Relaxed structures from a DFT study of interstitial O near the interface of monoclinic ZrO2(001) on amorphous SiO2

They can include metastable forms and reference structures, such as a clean host or a free molecule. Learned potentials proposed many of the starting structures, and made any amorphous part.

A periodic cell (O178Si39Zr50), relaxed in r2SCAN:
267
Lattice="11.5549 0 0 0.1303 11.6515 0 0 0 26.6745" pbc="T T T"
O 10.581 1.831 0.126
O 0.506 4.106 0.072
O 2.894 8.693 0.111
O 7.993 8.871 0.08
O 3.463 11.406 0.068
O 1.161 6.798 0.199
O 6.24 4.173 0.314
O 2.788 2.286 0.506
O 9.698 5.369 0.49
O 0.59 9.379 0.51
O 7.502 0.247 0.626
Zr 5.731 11.47 0.665
O 5.458 7.038 0.809
Zr 3.525 6.805 1.019
Zr 10.072 9.065 0.978
Zr 0.792 2.24 1.255
Zr 7.847 4.505 1.256
Zr 9.189 0.767 1.415
Zr 4.784 3.198 1.392
Zr 0.127 5.624 1.587
Zr 2.433 10.173 1.564
Zr 6.864 8.026 1.667
O 1.209 0.312 1.803
O 8.392 2.693 1.837
O 3.659 4.893 1.775
O 5.912 9.792 1.893
O 10.734 7.409 2.024
O 5.513 1.452 2.374
O 10.206 10.766 2.425
O 7.802 6.202 2.479
O 0.915 3.806 2.57
O 3.318 8.434 2.6
O 8.687 8.72 2.729
O 10.91 1.742 2.781
O 6.352 4.028 2.85
O 1.743 6.317 2.799
O 3.905 11.048 2.791
O 10.391 5.143 3.226
O 8.189 0.547 3.301
O 3.555 2.853 3.255
O 1.253 9.807 3.288
O 5.943 7.64 3.525
Zr 7.209 2.304 3.725
Zr 2.654 4.64 3.731
Zr 9.577 7.026 3.74
Zr 0.353 11.647 3.702
Zr 4.893 9.423 3.78
Zr 4.011 1.053 4.049
Zr 8.749 10.379 4.117
Zr 10.953 3.377 4.183
Zr 6.381 5.728 4.187
Zr 1.797 7.996 4.153
O 1.964 0.762 4.46
O 4.371 5.422 4.498
O 6.726 10.108 4.49
O 8.941 3.034 4.552
O 11.332 7.592 4.604
O 5.907 1.323 5.067
O 1.319 3.656 5.139
O 8.287 5.976 5.144
O 10.636 10.634 5.087
O 3.676 8.314 5.191
O 11.26 1.473 5.401
O 6.673 3.799 5.428
O 2.097 6.117 5.434
O 9.046 8.453 5.406
O 4.431 10.805 5.389
O 1.382 9.064 5.95
O 3.631 2.06 5.957
O 10.583 4.442 5.979
O 8.358 11.418 5.954
O 6.011 6.646 6.088
Zr 6.347 11.064 6.343
Zr 1.619 1.736 6.352
Zr 8.559 4.074 6.397
Zr 3.969 6.404 6.416
Zr 10.951 8.689 6.399
Zr 9.987 0.41 6.765
Zr 5.369 2.768 6.761
Zr 0.788 5.09 6.821
Zr 7.771 7.408 6.816
Zr 3.142 9.732 6.786
O 6.801 9.214 7.14
O 2.201 11.549 7.13
O 9.089 2.265 7.211
O 4.406 4.559 7.172
O 11.447 6.913 7.29
O 6.261 1.065 7.71
O 10.974 10.364 7.708
O 1.676 3.376 7.765
O 8.653 5.708 7.807
O 4.041 8.029 7.804
O 0.125 1.276 8.048
O 7.1 3.649 8.041
O 4.843 10.615 8
O 2.478 5.956 8.072
O 9.453 8.254 8.089
O 8.874 0.077 8.572
O 4.342 2.466 8.648
O 2.022 9.379 8.561
O 11.237 4.721 8.663
O 6.737 7.116 8.716
Zr 7.981 1.893 8.986
Zr 3.359 4.25 9.034
Zr 5.751 8.911 8.993
Zr 1.148 11.222 8.999
Zr 10.339 6.565 9.131
Zr 4.743 0.606 9.375
Zr 0.172 2.901 9.445
Zr 9.486 9.924 9.419
Zr 7.203 5.271 9.455
Zr 2.519 7.611 9.476
O 2.752 0.273 9.799
O 7.482 9.614 9.805
O 5.177 4.99 9.856
O 9.719 2.409 9.984
O 0.555 7.113 9.996
O 6.632 0.899 10.335
O 11.37 10.226 10.286
O 2.04 3.216 10.374
O 4.472 7.852 10.422
O 9.059 5.43 10.458
O 7.401 3.37 10.606
O 5.22 10.336 10.601
O 0.519 1.018 10.713
O 2.903 5.659 10.675
O 9.808 7.996 10.8
O 2.133 8.851 11.154
O 9.058 11.071 11.212
O 4.36 1.593 11.254
O 11.317 3.915 11.302
O 6.811 6.274 11.528
Zr 4.824 6.037 11.617
Zr 9.268 3.659 11.671
Zr 7.134 10.569 11.694
Zr 2.388 1.204 11.782
Zr 0.15 8.327 11.787
Zr 6.141 2.297 11.895
Zr 3.906 9.472 11.944
Zr 1.527 4.646 12.019
Zr 10.853 11.646 11.951
O 2.962 11.079 12.384
O 5.133 4.117 12.507
Zr 8.532 7.129 12.462
O 7.676 8.879 12.476
O 1.519 6.878 12.622
O 11.092 9.911 12.795
O 9.684 1.609 12.948
O 2.628 3.062 12.941
O 7.183 0.697 12.957
O 7.695 3.096 13.141
O 4.03 7.692 13.079
O 9.445 4.988 13.168
O 10.628 7.109 13.238
O 5.484 10.403 13.215
O 0.748 0.597 13.322
O 3.315 5.37 13.363
Si 3.978 3.713 13.65
Si 8.261 1.69 13.733
O 0.489 4.792 13.69
Si 2.736 6.881 13.669
O 4.94 2.179 13.788
O 4.072 1.034 14.005
Si 10.707 5.617 13.99
O 1.593 9.728 14.365
O 8.243 7.022 14.466
Si 5.082 11.306 14.486
Si 0.919 11.247 14.584
O 4.08 4.016 15.223
O 2.265 7.319 15.151
O 10.977 11.048 15.22
O 8.172 1.615 15.351
O 4.082 10.463 15.414
O 6.108 0.158 15.454
O 10.56 5.437 15.589
Si 1.516 8.682 15.63
O 8.992 9.252 15.678
O 1.735 0.185 15.777
Si 8.385 7.739 15.891
O 11.499 8.561 15.964
Si 10.438 9.803 16.12
Si 6.86 1.301 16.296
O 5.964 2.629 16.535
Si 2.945 10.854 16.499
O 6.926 7.805 16.56
Si 4.599 3.504 16.655
O 2.256 9.424 16.878
Si 10.491 5.924 17.12
O 9.312 7.034 17.06
O 3.393 2.628 17.278
O 4.867 4.849 17.498
O 0.399 6.481 17.594
O 10.39 10.313 17.636
O 7.209 0.679 17.744
O 4.662 7.606 17.698
O 3.395 0.003 17.764
Si 6.145 8.294 17.87
O 6.317 9.897 17.926
O 10.165 4.752 18.229
Si 3.02 1.482 18.342
Si 4.384 6.122 18.387
O 1.451 1.525 18.706
O 2.794 5.974 18.663
Si 7.032 11.089 18.763
Si 1.265 6.392 18.965
Si 10.093 10.649 19.176
O 6.698 7.74 19.308
O 8.481 10.705 19.406
O 10.701 0.389 19.541
O 3.975 1.714 19.619
Si 10.759 4.412 19.724
O 1.249 7.819 19.693
Si 0.326 1.44 19.878
O 0.557 5.287 19.913
O 5.947 11.44 19.911
O 11.147 2.869 19.968
Si 6.001 6.44 20.023
O 10.767 9.492 20.092
O 7.195 5.373 20.298
O 1.767 10.228 20.503
Si 0.682 9.014 20.586
Si 4.791 0.784 20.663
O 9.69 4.81 20.87
O 1.119 1.008 21.25
O 3.632 0.022 21.543
O 5.781 1.742 21.491
Si 8.227 5.005 21.495
O 5.32 6.795 21.473
Si 2.162 11.349 21.622
O 5.147 4.197 22.064
O 0.569 8.558 22.139
O 7.686 3.604 22.162
Si 6.192 3 22.392
Si 4.996 5.714 22.63
O 8.248 6.228 22.592
O 1.721 10.715 23.074
O 3.528 5.849 23.23
Si 0.769 9.43 23.485
O 6.036 2.441 23.912
O 6.027 5.896 23.866
Si 7.44 6.652 23.952
O 10.889 9.904 24.036
O 7.181 8.219 24.254
O 10.191 0.692 24.41
O 11.288 2.992 24.496
O 1.733 4.613 24.464
O 8.371 10.459 24.544
O 3.524 1.445 24.644
Si 3.225 5.162 24.673
O 1.37 8.497 24.659
O 10.837 5.542 24.802
Si 9.89 10.843 24.868
Si 4.816 2.422 24.953
O 4.194 3.903 25.031
Si 0.322 4.361 25.133
O 8.256 6.068 25.227
Si 11.167 1.607 25.276
Si 7.35 9.451 25.316
O 1.117 1.056 25.712
O 6.021 10.25 25.749
O 3.441 6.21 25.828
Si 9.769 6.261 25.781
Si 2.749 1.084 26.027
O 10.214 7.773 26.042
Si 1.394 8.285 26.256
O 5.263 1.826 26.41
O 10.038 10.836 26.489

A periodic cell (O357Si78Zr100), relaxed in HSE06:
535
Lattice="11.6852 11.6515 0 -11.4247 11.6515 0 0 0 26.6745" pbc="T T T"
O -0.949 1.857 0.148
O 0.546 4.133 0.093
O 2.896 8.722 0.141
O -3.539 8.91 0.128
O 8.015 8.916 0.119
O -8.066 11.436 0.1
O 3.484 11.43 0.112
O 0.661 15.782 0.095
O 3.023 20.368 0.126
O 1.19 6.819 0.245
O -0.825 13.508 0.155
O 1.307 18.469 0.234
O -5.19 15.848 0.353
O 6.366 15.841 0.358
O 0.594 9.394 0.543
O -8.618 13.967 0.538
O 2.927 13.96 0.547
O -1.713 17.016 0.548
O 0.725 21.043 0.523
O -1.826 5.359 0.561
Zr -5.802 11.502 0.684
Zr 5.76 11.499 0.68
O -3.917 11.94 0.657
O 7.646 11.937 0.655
O -6.093 7.093 0.827
O 5.47 7.095 0.818
Zr 3.551 6.835 1.014
Zr -1.47 9.084 1.012
Zr 3.671 18.486 1.025
Zr -1.338 20.738 0.998
Zr 0.809 2.261 1.272
Zr -3.718 4.522 1.287
Zr 0.932 13.911 1.277
Zr -3.591 16.174 1.287
Zr -2.231 12.449 1.443
Zr 9.33 12.452 1.437
Zr -6.643 14.877 1.418
Zr 4.915 14.875 1.433
Zr 0.142 5.644 1.623
Zr -9.118 10.196 1.578
Zr 2.439 10.196 1.594
Zr 0.265 17.299 1.616
Zr -4.687 8.057 1.697
Zr 6.871 8.061 1.693
O 3.677 4.937 1.804
O -10.207 11.984 1.816
O 1.343 11.982 1.823
O 3.807 16.584 1.808
O -5.635 9.821 1.912
O 5.917 9.822 1.911
O -3.039 14.365 1.855
O 8.521 14.366 1.856
O -0.691 19.078 2.044
O -0.816 7.425 2.054
O -1.356 10.793 2.444
O 10.201 10.795 2.432
O -5.921 13.133 2.383
O 5.638 13.129 2.398
O -3.757 6.224 2.497
O -3.627 17.879 2.494
O 0.916 3.825 2.584
O -8.243 8.459 2.608
O 3.313 8.453 2.618
O 1.045 15.479 2.584
O 8.699 8.739 2.745
O -0.629 1.764 2.784
O 1.739 6.326 2.843
O -2.855 8.735 2.751
O -7.653 11.059 2.81
O 3.901 11.056 2.825
O -0.503 13.417 2.788
O 1.872 17.983 2.828
O -5.061 15.7 2.873
O 6.497 15.697 2.876
O -1.139 5.171 3.265
O 1.262 9.829 3.309
O -3.228 12.222 3.323
O 8.33 12.222 3.318
O -7.866 14.53 3.258
O 3.693 14.531 3.27
O -1.01 16.826 3.259
O 1.389 21.481 3.292
O -5.617 7.657 3.531
O 5.938 7.657 3.527
Zr 2.659 4.659 3.745
Zr -11.198 11.665 3.698
Zr 0.355 11.666 3.704
Zr -4.211 13.976 3.737
Zr 7.345 13.972 3.741
Zr 2.787 16.313 3.742
Zr -1.845 18.694 3.749
Zr -1.973 7.039 3.755
Zr -6.666 9.44 3.782
Zr 4.889 9.437 3.788
Zr -7.417 12.727 4.049
Zr -2.808 10.398 4.127
Zr 8.747 10.4 4.122
Zr 4.14 12.725 4.059
Zr -0.602 3.395 4.196
Zr -5.179 5.75 4.206
Zr 1.798 8.013 4.168
Zr -0.473 15.05 4.193
Zr -5.049 17.403 4.204
Zr 1.925 19.669 4.159
O 4.374 5.426 4.525
O -4.829 10.115 4.497
O 6.728 10.113 4.499
O -9.463 12.443 4.452
O 2.092 12.447 4.453
O -2.485 14.723 4.545
O 4.504 17.081 4.521
O -2.613 3.062 4.555
O -0.221 7.61 4.613
O -0.092 19.267 4.604
O 1.312 3.676 5.144
O -0.928 10.658 5.08
O 10.626 10.659 5.074
O -5.527 12.993 5.06
O 6.031 12.993 5.069
O 1.442 15.329 5.143
O -3.277 5.99 5.155
O -7.887 8.332 5.193
O 3.672 8.329 5.2
O -3.148 17.644 5.15
O -0.292 1.482 5.384
O -2.5 8.448 5.417
O -7.117 10.81 5.383
O 4.443 10.807 5.393
O -0.164 13.134 5.382
O -4.745 15.459 5.434
O 6.812 15.459 5.437
O 2.236 17.778 5.447
O -2.371 20.103 5.413
O 2.109 6.122 5.459
O -7.801 13.734 5.932
O 3.755 13.726 5.943
O 1.509 20.716 5.943
O -0.97 4.434 5.997
O 1.382 9.052 5.958
O -3.201 11.403 5.961
O 8.355 11.411 5.956
O -0.841 16.087 5.995
O -5.546 6.657 6.09
O 6.01 6.659 6.088
Zr 1.616 1.75 6.334
Zr -5.208 11.048 6.335
Zr 6.351 11.046 6.341
Zr 1.745 13.401 6.331
Zr -2.998 4.088 6.399
Zr 3.973 6.404 6.43
Zr -0.599 8.678 6.395
Zr -2.87 15.742 6.394
Zr 4.1 18.059 6.422
Zr -0.471 20.338 6.389
Zr -1.438 12.074 6.74
Zr 10.116 12.074 6.742
Zr -6.065 14.425 6.746
Zr 0.787 5.103 6.829
Zr -3.786 7.404 6.827
Zr -8.414 9.737 6.778
Zr 3.145 9.732 6.785
Zr 5.492 14.427 6.751
Zr 0.916 16.761 6.822
Zr -3.657 19.059 6.825
O -4.763 9.196 7.14
O 6.794 9.199 7.149
O -9.374 11.544 7.086
O 2.176 11.536 7.079
O 4.427 4.577 7.199
O -2.373 13.907 7.164
O 9.194 13.913 7.187
O 4.549 16.228 7.188
O -0.122 6.909 7.291
O 0.005 18.57 7.281
O -0.592 10.368 7.675
O -5.177 12.721 7.684
O 6.379 12.718 7.693
O -0.463 22.024 7.674
O 1.661 3.39 7.759
O -2.919 5.709 7.813
O -7.523 8.035 7.802
O 4.035 8.027 7.81
O 1.791 15.046 7.753
O -2.788 17.366 7.806
O 0.124 1.29 7.997
O -6.706 10.599 7.97
O 4.849 10.596 7.979
O 0.257 12.945 7.991
O -4.324 15.304 8.042
O 7.228 15.299 8.041
O 2.492 5.952 8.096
O -2.099 8.244 8.085
O 2.619 17.613 8.082
O -1.974 19.905 8.083
O 2.151 21.028 8.536
O 2.035 9.377 8.553
O -2.525 11.741 8.557
O 9.015 11.734 8.552
O -7.119 14.101 8.571
O 4.445 14.108 8.581
O -0.319 4.738 8.665
O -4.839 7.088 8.725
O 6.716 7.09 8.728
O -0.175 16.407 8.659
Zr -10.442 11.208 8.926
Zr 1.118 11.209 8.918
Zr -3.432 13.55 8.945
Zr 3.363 4.241 9.033
Zr -5.829 8.878 8.981
Zr 5.725 8.879 8.995
Zr 8.116 13.541 8.951
Zr 3.489 15.899 9.025
Zr -1.229 6.561 9.131
Zr -1.099 18.225 9.125
Zr -6.673 12.262 9.316
Zr 4.875 12.259 9.318
Zr 0.168 2.921 9.421
Zr -2.088 9.922 9.377
Zr 9.453 9.923 9.389
Zr 0.304 14.583 9.409
Zr -4.394 5.252 9.477
Zr 2.521 7.617 9.498
Zr -4.259 16.907 9.477
Zr 2.646 19.278 9.489
O -8.679 11.891 9.713
O 2.871 11.908 9.7
O -4.081 9.594 9.761
O 7.462 9.606 9.778
O -1.828 2.43 9.936
O -1.696 14.135 9.887
O -6.268 16.568 9.933
O 5.278 16.582 9.919
O 0.552 7.141 9.975
O 0.673 18.82 9.972
O -0.2 10.21 10.223
O -0.092 21.88 10.232
O -4.781 12.511 10.277
O 6.762 12.507 10.294
O 2.033 3.202 10.357
O -2.536 5.408 10.446
O -7.109 7.807 10.427
O 4.451 7.802 10.44
O 2.168 14.863 10.352
O -2.401 17.081 10.434
O 0.491 0.989 10.597
O -6.343 10.3 10.555
O 5.196 10.3 10.569
O 0.626 12.64 10.597
O -4.005 14.97 10.586
O 7.54 14.96 10.575
O 2.882 5.623 10.702
O 2.998 17.294 10.684
O -1.755 7.933 10.803
O -1.637 19.623 10.794
O -7.054 13.293 11.101
O 4.484 13.28 11.109
O 2.26 20.579 11.142
O 2.13 8.886 11.165
O -2.491 11.002 11.174
O 9.036 11.044 11.18
O -0.21 3.902 11.303
O -0.076 15.572 11.288
Zr -2.263 3.644 11.638
O -4.801 6.176 11.586
Zr -4.414 10.514 11.641
Zr -9.072 12.859 11.576
Zr 2.481 12.861 11.577
Zr -2.117 15.312 11.628
O -4.665 17.837 11.589
Zr 4.762 5.954 11.698
Zr 7.121 10.545 11.659
Zr 4.88 17.626 11.682
Zr 0.126 8.272 11.781
Zr -5.227 13.863 11.831
Zr 6.305 13.875 11.829
Zr 0.249 19.979 11.765
Zr -7.673 9.548 11.928
Zr 3.88 9.525 11.944
Zr -0.679 11.575 11.858
Zr 10.833 11.636 11.871
Zr 1.582 4.609 12.095
Zr 1.705 16.286 12.08
O -3.947 8.813 12.425
O 7.591 8.841 12.428
O -8.485 11.237 12.389
O 3.036 11.213 12.36
Zr -3.072 7.077 12.465
O 5.159 15.524 12.545
Zr -2.945 18.759 12.461
O 1.487 6.896 12.638
O -6.351 15.52 12.587
O 1.607 18.608 12.629
O -0.456 9.87 12.744
O -1.674 13.29 12.737
O -0.334 21.58 12.737
O 2.606 2.897 12.906
O -4.131 12.303 12.867
O 7.373 12.341 12.932
O 9.817 13.299 12.881
O 2.695 14.563 12.906
O -7.532 7.794 13.044
O -2.123 4.954 13.145
O 4.02 7.761 13.058
O -6.037 10.596 13.124
O 5.493 10.61 13.141
O -3.693 14.689 13.099
O 7.797 14.742 13.086
O -1.998 16.644 13.132
O 0.8 12.235 13.236
O -10.741 12.281 13.195
O -0.857 18.779 13.246
O -0.978 7.082 13.268
O 3.438 17.122 13.324
O 3.324 5.426 13.356
O -6.574 13.24 13.63
Si -3.04 13.294 13.603
Si -7.362 14.737 13.609
Si 4.157 14.761 13.593
Si 2.867 18.616 13.636
O 0.477 4.792 13.698
Si 2.745 6.919 13.653
O 4.92 13.253 13.652
Si 8.415 13.372 13.701
O 0.596 16.489 13.676
Si -0.883 5.583 13.996
Si -0.759 17.284 13.981
O 1.588 9.856 14.334
Si -6.324 11.702 14.268
Si 5.182 11.71 14.285
O 1.733 21.553 14.31
O -3.403 6.985 14.449
O -3.262 18.688 14.447
Si -10.732 11.359 14.51
Si 0.811 11.313 14.551
O 2.314 7.45 15.126
O 10.885 11.085 15.128
O -7.57 11.195 15.116
O 3.929 11.162 15.103
O -7.488 15.084 15.138
O 4.071 15.219 15.094
O 2.459 19.156 15.114
O -0.676 11.024 15.171
O -2.955 13.101 15.207
O 8.328 13.355 15.326
O -5.188 11.881 15.388
O 6.27 11.915 15.448
O -1.075 5.338 15.589
Si 1.643 8.845 15.613
O -0.926 17.069 15.58
Si 1.793 20.557 15.601
O -2.461 9.109 15.689
O 9.101 9.162 15.705
O -9.905 12.057 15.731
O 1.629 11.996 15.792
Si -3.225 7.677 15.882
Si -3.096 19.381 15.88
O 0.121 8.703 16.122
O 0.267 20.424 16.101
Si -0.944 21.518 16.131
Si -1.09 9.798 16.157
Si -4.256 12.908 16.184
O -4.813 14.473 16.243
Si 2.925 11.19 16.349
Si -8.617 11.267 16.322
Si 7.024 13.054 16.294
O -4.671 7.892 16.546
O 6.87 7.942 16.527
O 6.122 14.398 16.517
Si 4.727 15.245 16.554
O -9.014 9.727 16.703
O 2.528 9.65 16.717
Si -7.195 15.388 16.669
O 4.336 5.334 16.77
O 4.88 16.81 16.901
Si -1.207 5.799 17.129
O -2.421 6.858 17.054
Si -1.075 17.518 17.124
O -2.308 18.554 17.055
O -5.882 14.522 17.201
O 3.619 14.597 17.523
O 3.059 3.128 17.591
O 0.185 6.481 17.591
O 10.347 10.473 17.609
O 3.544 11.952 17.616
O -8.031 12.097 17.561
O 0.289 18.239 17.609
O -6.92 7.734 17.707
O 4.61 7.847 17.713
O -1.261 10.342 17.656
O -4.074 12.327 17.665
O 7.354 12.435 17.75
Si -5.418 8.352 17.883
Si 6.131 8.418 17.864
O 6.327 10.009 17.942
Si 4.135 6.33 18.029
O -5.202 9.942 17.983
Si 4.335 17.847 18.025
O 2.752 17.745 18.237
O -1.46 4.652 18.287
O -1.302 16.348 18.263
Si 3.187 13.326 18.403
Si -8.512 13.392 18.413
O 2.616 6.266 18.49
O 1.615 13.326 18.736
O 1.368 1.53 18.787
Si -4.499 11.18 18.751
Si 7.048 11.192 18.773
Si 1.308 18.099 18.847
Si 1.094 6.459 18.918
O 5.084 5.725 19.186
Si -1.485 10.743 19.194
Si 10.084 10.686 19.177
O -4.886 7.738 19.299
O 6.68 7.801 19.271
O 8.477 10.756 19.415
O 5.093 17.38 19.37
O -3.085 10.831 19.478
O -0.682 12.115 19.465
O 0.995 7.846 19.697
O 10.794 12.05 19.651
O 4.095 13.395 19.719
O -7.544 13.49 19.69
Si -0.633 16.073 19.746
O 1.391 19.469 19.681
Si -0.8 4.39 19.777
O -5.632 11.624 19.806
O 0.742 16.931 19.812
O 0.568 5.254 19.855
O 5.979 11.531 19.934
Si 0.49 13.137 19.89
Si 0.289 1.437 19.985
O -0.646 21.132 20.014
O -0.437 2.862 20.101
Si 6.175 6.498 20.084
O -0.261 14.544 20.055
Si -5.411 6.479 20.163
O -0.843 9.635 20.18
O -4.184 5.477 20.405
O -4.011 17.179 20.368
O -9.788 10.228 20.503
O 1.77 10.187 20.537
Si 0.597 9.059 20.637
Si -6.661 12.537 20.648
Si 0.81 20.667 20.566
Si 4.931 12.463 20.729
O -1.771 4.845 20.987
O -1.61 16.508 20.962
O 1.272 12.63 21.238
O -10.311 12.636 21.325
O 5.436 6.863 21.491
O -7.777 11.686 21.507
O -5.662 13.455 21.511
Si -3.229 5.018 21.621
O -6.066 6.878 21.599
Si -9.369 11.331 21.629
Si 2.178 11.323 21.633
O 3.781 11.643 21.567
O 5.899 13.419 21.584
Si -3.074 16.695 21.587
O -6.204 15.925 22.063
O 5.368 15.914 22.113
O 0.669 20.231 22.125
O 0.512 8.585 22.184
O -3.692 15.285 22.167
O 7.87 15.251 22.209
Si -5.199 14.703 22.4
Si 6.362 14.683 22.451
Si 5.054 5.781 22.632
Si 5.198 17.418 22.698
O -3.072 17.874 22.725
O -3.231 6.198 22.756
O -9.774 10.669 23.076
O 1.729 10.712 23.09
O 3.578 5.905 23.221
O 3.708 17.541 23.247
Si 0.765 9.446 23.524
Si 0.913 21.075 23.484
O -5.375 14.148 23.922
O -5.367 17.604 23.889
O -5.504 5.92 23.973
O 6.19 14.144 23.976
Si -3.947 18.327 24.029
O -0.502 21.592 24.047
Si -4.088 6.66 24.068
O -0.65 9.94 24.097
O -4.329 8.234 24.322
O 7.233 8.247 24.303
O 10.36 12.373 24.439
O -0.207 3.016 24.519
O 1.734 4.718 24.461
O -1.216 12.375 24.453
O -0.087 14.66 24.521
O 1.854 16.357 24.466
O -3.168 10.489 24.579
O 8.406 10.489 24.564
Si 3.246 5.217 24.658
O 1.369 8.511 24.694
O -7.882 13.124 24.668
O 3.673 13.113 24.685
Si 3.363 16.855 24.68
O 1.489 20.137 24.67
O -0.616 17.188 24.847
O -0.738 5.541 24.855
Si -1.654 10.879 24.913
Si 9.925 10.872 24.888
Si -6.597 14.114 24.961
Si 4.95 14.107 24.991
O -7.241 15.587 25.009
O 4.298 15.574 25.04
Si 0.351 4.397 25.159
Si 0.468 16.043 25.16
Si -0.352 1.637 25.303
Si 7.388 9.491 25.35
Si -0.231 13.285 25.311
O -3.188 17.737 25.337
O -3.311 6.083 25.371
Si -4.179 9.483 25.363
O 3.469 6.242 25.833
O -5.509 10.279 25.784
O 6.058 10.291 25.771
O -10.277 12.742 25.754
O 1.269 12.735 25.758
Si -1.657 17.913 25.845
O 3.585 17.884 25.849
Si -1.775 6.26 25.861
O -1.328 7.77 26.107
Si -8.641 12.768 26.059
Si 2.904 12.759 26.072
O -1.208 19.423 26.091
Si 1.398 8.303 26.292
Si 1.526 19.948 26.272
O -6.162 13.519 26.423
O -1.516 10.863 26.532
O 10.057 10.855 26.508
O 5.386 13.511 26.451
